Computed values

Formula  Symmetry  Case  Method  Remark  Result
polar orthorhombic (Pca21) HfO2 with Sn on 6.25% of the cation sites and uncompensated vacancies on 3.12% of the O sites  -  stress-free, one quasi-random Hf30Sn2O62 cell, uniform polarization reversal with oxygen crossing the cation planes, through Pbcm  r2SCAN+rVV10  -  average volume per cation in the transition-state structure 32.46 Å^3; calculated band gap (at the transition state) 3.23 eV
reaction Ta((CH3)3CN)(N(CH3)2)2* → Ta(N(CH3)2)2* + (CH3)3CN* on Al-terminated Al3Ta(110)  -  -  rev-vdW-DF2  this method missed its lab check; the saddle has no imaginary mode on a rigid slab  forward activation barrier from the adsorbed reactant 1.25 eV
surface reaction CH3NC(CH2)NCH2* + O* ⟶ CH3NC(CH2)NCH* + OH* on the Ru(10-11) slab  -  -  harmonic transition-state theory on rev-vdW-DF2  this method missed its lab check on barriers  log10 of the forward rate constant in site⁻¹ s⁻¹ at 200 °C and unit coverages -0.1; log10 of the forward rate constant in site⁻¹ s⁻¹ at 300 °C and unit coverages 2.3; log10 of the forward rate constant in site⁻¹ s⁻¹ at 400 °C and unit coverages 3.9; log10 of the backward rate constant in site⁻¹ s⁻¹ at 300 °C and unit coverages 4.4
InAl7N8  Cm  interstitial As, an ordered alloy  DD-RSH-CAM  a lower state may be missing; the guest may have taken a host atom's site; an unsure finite-size correction; this method missed its lab check  (3+/5+) level relative to the valence band maximum 1.95 eV; (3+/5+) level's depth below the conduction band minimum 3.28 eV
bare copper(111)  -  reaction [C6H8]H* + RuO4 → [C6H8]ORuO2(OH)* at a full inhibitor layer of 1-hexyne (bound by BuCCH → C6H9* + ½ H2; 6.1 per nm²), 1.48 nm² cell, gas at 10 Pa  transition-state theory on optB88-vdW//r2SCAN+rVV10  not checked against measurements; an unconfirmed saddle; each molecule is taken to wait as the bound ion; the adsorbed precursor is ionized, so this holds only at about one per cell; with estimated vibrations  log10[k(250 °C)/s⁻¹] for the adsorbed precursor state reacting 0.2
Zn4Pd13La6  Im-3m, cubic  r2SCAN structure  r2SCAN + Boltzmann transport with a constant mean free path  this method missed its lab check  ordinary low-field Hall coefficient R_H at 295 K (negative for electrons) 2.80 ×10⁻¹⁰ m³/C
neutral complex [WO2(C2H4NO2)(OH)(H2O)] in water  -  distorted octahedral, singlet, ligand bound by 1 amine N and 1 carboxyl O; ligand, in any protonation state: glycinate  B3LYP-D4/C-PCM with no outer waters  -  O–H distance for the bond involving the most positive hydrogen atom 0.971 Å; ZPVE 302.2 kJ/mol; CN of W 6
amorphous InGaZnO4 cooled from the melt at 270 K/ps  -  Zn atom (bonded to 3 O and 1 H; to 4 O without the defect; 1.78 Å from the defect) at an O vacancy holding two H (charge 0; as two H on metals; the missing O was bonded to 1 In, 1 Ga and 2 Zn; nearest metals Ga at 1.8 Å, Zn at 2.0 Å, In at 2.2 Å, Zn at 2.3 Å and In at 3.6 Å)  DFT (r2SCAN)  such values missed their lab check; a learned potential made the glass  ⁶⁷Zn quadrupole coupling constant (C_Q) 20.1 MHz; EFG asymmetry parameter η 0.55
monoclinic gallium oxide  -  As-on-O substitution (As_O), on the O site with 4 Ga neighbours at a mean 2.01 Å, net spin 1 μB at charge +4 and 0 μB at charge +3  DD-r2SCAN  it has rearranged away from the named sites; one charge is never the lowest (negative U); an unsure charge correction  (3+/4+) level relative to the valence band maximum 2.50 eV; (3+/4+) level's depth below the conduction band minimum 3.04 eV
the aqueous cleavage of the Si-C bond of Si(OH)3-CH2Cl (a cluster model of a low-k film, as made or after a plasma) by acid hydrolysis with H3O⁺  -  3 further explicit waters, etchant at 1 mol/L, direct path with no adduct  DLPNO-CCSD(T)/CBS//B3LYP-D4 plus ωB97M-V/SMD solvation  this method missed its lab check; the change with temperature is unreliable; probably too high, as the hydronium must stay beside the bond  per-bond log10 TST rate (rate in s⁻¹) for 1 M etchant at T = 80 °C -19.5; per-bond log10 TST rate (rate in s⁻¹) for 1 M etchant at T = 160 °C -15.4
amorphous HfO2 with 6.7 OH/nm²  -  reaction [C5H13O2Si]* + Hf(NEtMe)4 → NEtMe* + [C5H13O2Si]Hf(NEtMe)3* (Hf(NEtMe)4 = tetrakis(ethylmethylamido)hafnium) at a full inhibitor layer of trimethoxy(propyl)silane (bound by Si(nPr)(OMe)3 + H* → SiC5H13O2* + CH4O; 2.5 per nm²), 1.19 nm² cell, gas at 10 Pa  transition-state theory on r2SCAN+rVV10  not checked against measurements; from a constrained structure, not a true saddle; one patch of a glass that a learned potential made; the final products' energy is unknown; with estimated vibrations  log10 of the net rate per site in s⁻¹ at 150 °C, ignoring competing reactions -27.6; log10 of the net rate per site in s⁻¹ at 250 °C, ignoring competing reactions -23.7; log10 of the net rate per site in s⁻¹ at 350 °C, ignoring competing reactions -21.1
m-zirconia  -  C-on-O substitution (C_O), charge +3, spin 1/2, on the O site with 3 Zr at a mean 2.09 Å, about C1 symmetry, nucleus: Zr with 6 O at 2.03 to 2.32 Å and 1 C at 2.48 Å, 2.48 Å from the atom with the most spin  r2SCAN on HSE06 geometries  -  quadrupole interaction constant eQV_zz/h for zirconium-91 -33.2 MHz; spin-up minus spin-down electron count in the atom's Voronoi cell 0.061 electrons
amorphous SiO2 with 4.1 OH/nm²  -  reaction Ru(tmm)(CO)3 → Ru(tmm)(CO)2* + CO (Ru(tmm)(CO)3 = tricarbonyl(trimethylenemethane)ruthenium) at a full inhibitor layer of 1,2,4-triazole (bound by triazole + OH* → C2H2N3* + H2O; 3.4 per nm²), less one molecule per cell,, 1.45 nm² cell, gas at 10 Pa  transition-state theory on ωB97M-V//r2SCAN+rVV10  not checked against measurements; one patch of a glass that a learned potential made; the slab has a lower form; with estimated vibrations  log10[k(250 °C)/s⁻¹] for the adsorbed precursor state reacting -4.7
amorphous In-Ga oxide (In:Ga = 1:5)  -  O atom (neighbours Ga at 1.81 Å (which has 3 O), Ga at 1.89 Å (4 O), In at 2.12 Å (6 O); 3.2 Å from the defect) at an O vacancy (charge +1; the missing O was bonded to 3 Ga; nearest metals Ga at 1.8 Å, Ga at 2.2 Å, Ga at 2.4 Å, Ga at 3.4 Å and Ga at 3.5 Å)  DFT (r2SCAN)  a learned potential made the glass; this form is never the stable one in HSE06  s contribution to the local spin moment in the PAW sphere 0.006 electrons; α minus β p-electron population in the atom's PAW sphere 0.076 electrons
Sn-substituted wurtzite Zn0.67Mg0.33O (cation-site fraction 2.08%) with compensating cation vacancies (cation-site fraction 2.08%)  -  stress-free, one quasi-random Zn30Mg16SnO48 cell  r2SCAN+rVV10  not checked against measurements  basal-plane static dielectric constant at fixed strain 7.40; static dielectric constant parallel to c at constant strain, ε_∥^S 9.96
near-interface V_O, monoclinic HfO2(001) on amorphous SiO2  -  5.9 Å into the monoclinic HfO2 from interface 1, at a site bonded to 3 Hf  hybrid DFT (HSE06)  one site in one model; this method missed its lab check  isotropic part of the 177Hf hyperfine tensor at the atom with the largest spin, charge state +1 149.2 MHz
CH3NCH2* dissociation to CH3NCH* + H* on the NiAl(110) surface exposing both Al and Ni  -  -  harmonic transition-state theory on r2SCAN+rVV10//rev-vdW-DF2  the same calculation in rev-vdW-DF2 missed its lab check on barriers  log10 of the forward rate constant in s⁻¹ at 200 °C 11.6; log10 of the forward rate constant in s⁻¹ at 300 °C 11.9; log10 of the forward rate constant in s⁻¹ at 400 °C 12.1; log10 of the backward rate constant in site⁻¹ s⁻¹ at 300 °C and unit coverages 7.4; base-10 logarithm of the reactive sticking coefficient at 300 °C 0.0
first transition state in the aqueous cleavage of the Si-N bond of Si(NH2)2-NH in the ring Si(NH2)2NH(SiH2NH)2 (a cluster model of silicon nitride) by HF with H3O⁺  -  3 further explicit waters, etchant at 1 mol/L, its parts already together, associative path; at this point: Si-F forms  ωB97M-V/SMD//B3LYP-D4  -  WBI of the Si–N bond to the leaving group 0.91; IAO partial charge of the central Si 1.78 e; q_IAO(leaving N) -1.17 e; bond order (Wiberg) of the nascent Si–F bond 0.12
rutile TiO2 with 1 W for Ti and 2 N for O in 8 formula units  -  lowest arrangement found, stress-free, space group Cm, the ideal rutile cell's axes a ≤ b, single domain at 0 K and fixed strain  DFT (LDA)  the same calculation in r2SCAN+rVV10 missed its lab check; the cell is polar, so this may be a frozen ferroelectric's response; undoped rutile TiO2 comes out much too soft  dielectric constant along c between fields of ±1 MV/cm 187; induced polarization at 1 MV/cm in the stiffer direction along the c axis 14.99 μC/cm²; charged energy density at 1 MV/cm along c, in the less polarisable sense 6.48 J/cm³; field-induced polarization at 1 MV/cm along c (softer field polarity) 17.99 μC/cm²; volumetric energy density stored on charging to 1 MV/cm along c with the softer bias polarity 8.86 J/cm³
gallium nitride  -  gallium–nitrogen divacancy (V_Ga–V_N), charge -2  DFT (r2SCAN)  the vacancy's electrons may be shared out unevenly  average partial charge from Bader analysis of 3 gallium atoms 2.3 Å away from the defect center 1.21 e; average partial charge from Bader analysis of 3 nitrogen atoms 2.6 Å away from the defect center -1.58 e; average partial charge from Bader analysis of 6 gallium atoms 3.3 Å away from the defect center 1.61 e; average partial charge from Bader analysis of 2 nitrogen atoms 3.3 Å away from the defect center -1.60 e; average partial charge from Bader analysis of 3 gallium atoms 3.9 Å away from the defect center 1.61 e
Si DB backed by three O atoms near the Si0.75Ge0.25(001)/SiO2 interface, Si0.75Ge0.25 strained to Si  -  3.6 Å into the amorphous SiO2 from interface 2  TASK  one site in one model; the same calculation in HSE06 missed its lab check  U_eff (q = 0) 2.10 eV
wurtzite AlN containing 16.7 at.% boron relative to total cations  -  stress-free, one quasi-random Al40B8N48 cell  DFT (LDA)  the same calculation in r2SCAN+rVV10 missed its lab check  high-frequency dielectric constant perpendicular to the c axis 4.60; high-frequency dielectric constant parallel to the c axis 4.80
ZB Al0.75Sc0.25N containing zirconium dopants on 18.8% of cation sites and compensating cation vacancies at a site fraction of 6.25%  -  stress-free, one quasi-random Al24Sc12Zr9N48 cell  DFT (LDA)  not checked against measurements  energy relative to the wurtzite phase 170.0 meV per formula unit
α-Al2O3 (0001) (hydroxylated, bridging OH: 15.3 nm⁻²)  -  B atom (bonded to 3 H, and to O of the surface) of intact adsorbed BH3, coverage 0.73 per nm²  r2SCAN ΔSCF on r2SCAN+rVV10 geometries  its lab check passed, but had no case like this  B 1s binding energy (referenced to the vacuum level of the adsorbate-free surface, calibrated to one measured line) 193.26 eV